According to r2SCAN with HSE06 band edges, amorphous Al2O3 covered by LaTa (remark: a learned potential made the glass; doubtful) has a p-type SBH of 4.983 eV.

Experimentally, the interface of GaSb with InAs has a conduction band offset of 0.88 eV (in size). According to r2SCAN+rVV10 with HSE06 band edges, an InAs(100) [F-43m]/GaSb(100) [F-43m] junction, lattice match 2 (remark: this method missed its lab check) has a conduction-band edge of InAs above that of GaSb of -0.89 eV.

According to r2SCAN+rVV10, BaCu2Se2(100) [Pnma] covered by Ga2Te5(101) [I4/m] has a work per unit area to separate the interface into two free surfaces of 0.79 J m⁻², a shortest interatomic distance across the interface of 2.48 Å and a dipole potential step across the interface of -0.38 eV.

At the DFT (r2SCAN) level, amorphous ZrO2 covered by crystalline Ti3HfC4, with 4.5 interfacial O atoms per nm² (remark: a learned potential made the glass) shows a vacuum work function of the electrode cleaved from the insulator of 5.095 eV.

According to r2SCAN+rVV10, Pnma LaScO3(100) on Fd-3m Si(110) has a work per unit area to separate the interface into two free surfaces of 1.84 J m⁻², a shortest interatomic distance across the interface of 1.73 Å and a dipole potential step across the interface of -1.87 eV.

According to DFT (r2SCAN), amorphous SiO2 covered by PdTa (remark: a learned potential made the glass) has an effective work function (EWF) of 4.371 eV, a vacuum work function of the electrode cleaved from the insulator of 4.300 eV and a W_sep (unrelaxed) of 1.081 J m⁻².

At the r2SCAN+rVV10 level, BaHCl(001) [P4/nmm] covered by CdAs2O6(10-12) [P-31m] shows a work per unit area to separate the interface into two free surfaces of 0.58 J m⁻², a shortest interatomic distance across the interface of 2.45 Å and a dipole potential step across the interface of 0.50 eV.

At the r2SCAN+rVV10 level, GaAs(110) [F-43m] covered by RhTe(10-10) [P63/mmc] shows a shortest interatomic distance across the interface of 2.49 Å and a dipole potential step across the interface of 0.24 eV.

According to r2SCAN+rVV10, P-31m CaSb2O6(10-11) on P63/mmc InSe(0001) has a work per unit area to separate the interface into two free surfaces of 0.30 J m⁻², a shortest interatomic distance across the interface of 2.83 Å and a dipole potential step across the interface of 0.40 eV.

According to r2SCAN+rVV10, GaSe(0001) [P-6m2] covered by Gd2BiO2(001) [I4/mmm] (remark: this method failed a lab check: work of separation) has a work per unit area to separate the interface into two free surfaces of 1.76 J m⁻².

According to r2SCAN+rVV10, Nb(111) [Im-3m] covered by La2O3(0001) [P-3m1] (remark: this method missed its lab check) has an out-of-plane high-frequency dielectric constant of the film of 4.42.

At the r2SCAN+rVV10 level, RuAl(100) [Pm-3m] covered by PbZrO3(001) [Pbam] (distorted by relaxation) (remark: an idealized interface; this method failed its lab check) shows a frozen-ion inverse interfacial capacitance of -0.9 m²/F and an EOT increase with ions held fixed of -0.3 Å.

According to r2SCAN with HSE06 band edges, the MoAl5/Ge(100) contact (remark: this method failed its lab check) has an n-type SBH of 0.46 eV and a p-type SBH of 0.19 eV.

At the r2SCAN+rVV10 with HSE06 band edges level, ML SnO/TaSe2 (remark: this method failed a lab check: a barrier's change between two contacts, against spectra) shows an n-type SBH of 3.029 eV and a p-type SBH of 0.96 eV.

According to r2SCAN with HSE06 band edges, the Ru2Si/Si(111) contact, with S segregated at the interface (remark: this method failed its lab check) has an n-type SBH of 0.47 eV and a p-type SBH of 0.65 eV.

At the HSE06 + SOC level, the AlxGa1−xAs (x = 0.9375)–AlAs1−xPx (x = 0.375) heterointerface on a (001) Al0.9375Ga0.0625As substrate shows a conduction-band edge of AlAs0.625P0.375 above that of Al0.9375Ga0.0625As of -0.227 eV, a valence-band edge of Al0.9375Ga0.0625As above that of AlAs0.625P0.375 of 0.149 eV, a computed energy gap of Al0.9375Ga0.0625As of 1.990 eV and a computed energy gap of AlAs0.625P0.375 of 1.911 eV.

At the r2SCAN with HSE06 band edges level, the Y3Ge5/c-BN(001) contact (remark: this method failed its lab check) shows an n-type SBH of 3.56 eV and a p-type SBH of 2.23 eV.

According to DFT (r2SCAN), amorphous HfO2 covered by Mo3Ga (remark: a learned potential made the glass) has a vacuum work function of the electrode cleaved from the insulator of 4.135 eV and a W_sep (unrelaxed) of 1.693 J m⁻².

At the r2SCAN+rVV10 level, ML SnS2 covered by BN(110) [F-43m] (remark: an idealized interface; this method failed its lab check) shows an inverse interfacial capacitance density in the static limit of 10.8 m²/F and an extra SiO₂-equivalent thickness with electronic and lattice screening of 3.7 Å.

At the DFT (r2SCAN) level, amorphous ZrO2 covered by Ga3Co (remark: a learned potential made the glass) shows a vacuum work function of the electrode cleaved from the insulator of 4.250 eV and a W_sep (unrelaxed) of 0.833 J m⁻².

According to r2SCAN+rVV10, P63/mmc Be(10-11) on P63/mmc Co(0001) has a work per unit area to separate the interface into two free surfaces of 4.44 J m⁻², a shortest interatomic distance across the interface of 2.13 Å and a contact potential difference Φ(Be) − Φ(Co) of 0.10 eV.

According to r2SCAN with HSE06 band edges, Hf5Si3 on Si(110), with segregated Ga (remark: this method failed its lab check) has an n-type SBH of 0.57 eV and a p-type SBH of 0.55 eV.

At the r2SCAN+rVV10 with HSE06 band edges level, P63/mmc Co(0001) on Fm-3m GeTe(111) (remark: this method failed a lab check: a barrier's change between two metals on one substrate) shows an n-type SBH of 0.15 eV and a p-type SBH of 0.13 eV.

According to r2SCAN+rVV10, rhenium trioxide-type ReO3(110) with a Rh(111) overlayer has an equilibrium interfacial distance d0 of 1.72 Å.

At the r2SCAN with hybrid band edges level, an amorphous La0.6Hf0.4O1.46N0.16/4H-SiC stack (remark: a learned potential made the glass) shows a valence band offset (barrier for holes from 4H-SiC into La0.6Hf0.4O1.46N0.16) of 1.124 eV.

According to hybrid DFT (HSE06), Sn_Si at the NiSi(001)/Si(001) interface (impurity sheet density 1.12×10¹⁴ cm⁻²) (remark: the contact is strongly strained; an idealized interface; the same calculation in r2SCAN failed its lab check) has an energy change on moving the impurity from bulk silicon to the interface of -0.66 eV, a segregation energy from bulk NiSi of -1.10 eV and a partitioning energy (bulk NiSi minus bulk Si) of 0.44 eV.

According to DFT (r2SCAN), amorphous Al2O3 covered by crystalline NbW (remark: a learned potential made the glass; this method failed its lab check) has an effective work function (EWF) of 3.999 eV.

According to r2SCAN+rVV10, ML WSSe (S side down)/In(101) has a Wad (unrelaxed) of 0.424 J m⁻², a monolayer–substrate separation of 3.16 Å, a WF of the contact of 3.894 eV and a vacuum level (VL) shift due to the added sheet of -0.354 eV.

At the r2SCAN+rVV10 level, Si(100) [Fd-3m] covered by Hf(0001) [P63/mmc] shows a shortest interatomic distance across the interface of 2.61 Å and a dipole potential step across the interface of 0.03 eV.

At the r2SCAN+rVV10 with HSE06 band edges level, Sc2Se3(001) [Fddd] with a HfRu(110) [Pm-3m] overlayer (remark: this method failed a lab check: a barrier's change between two metals on one substrate) shows an n-type SBH of 0.21 eV and a p-type SBH of 1.04 eV.

According to r2SCAN+rVV10, ZnWO4(110) [P2/c] covered by Ni2Ge(001) [Pnma] has a shortest interatomic distance across the interface of 1.88 Å and a dipole potential step across the interface of -1.51 eV.

At the r2SCAN+rVV10 level, Pd(110) [Fm-3m] covered by Si3N4(10-10) [P31c] (remark: this method missed its lab check) shows a total (electronic + ionic) dielectric constant of the film's bulk phase along the interface normal of 7.84 and an optical permittivity ε_opt of the film material (bulk crystal, along the film normal) of 4.07.